Calculated properties

r2SCAN+rVV10 run on Mo₃B₂S₉(0001) slab (P6̄2m) finished: surface formation energy = 0.17 J/m2
r2SCAN meta-GGA run on strontium pyrotantalate (Sr₂Ta₂O₇) (Fd3̄m) finished: volumetric mass density = 7.16 g/cm^3, energy relative to competing phases = 56 meV/atom, cohesive energy = 6.85 eV/atom
a learned potential, on a structure that the potential relaxed and DFT didn't run on NaLu₅Sc₅PO₁₈ (Pmc2₁) finished: volume of the MLFF-optimized structure without DFT optimization = 12.47 Å³ per atom, MLIP formation energy (MLIP-relaxed structure, no DFT relaxation) = -3.604 eV/atom, MLIP energy above competing phases (MLIP-relaxed structure, no DFT relaxation) = 176 meV/atom
r2SCAN meta-GGA run on GdMgAlO₄ (Pmc2₁) (remark: the magnetic order is undecided) finished: maximum atomic magnetic moment μ_max = 6.87 μ_B, magnetisation μ_0M = 0.00 T, energy of the lowest non-ferromagnetic order relative to the ferromagnetic state = 0.0 meV per magnetic atom
r2SCAN meta-GGA run on Hf₆Ge₁₁(032̄) slab (P1) finished: surface formation energy = 1.39 J/m2
r2SCAN+rVV10 run on Pd₆Ge₂Bi (Pnma) finished: modulus of rigidity = 31 GPa, Young's modulus of elasticity = 85 GPa
HSE06 hybrid DFT run on CsW3S7 (C2) finished: computed band gap E_g = 1.82 eV
r2SCAN+rVV10 run on LaYO2(CN2) (P21/c) finished: net spin moment = 0.00 μB/atom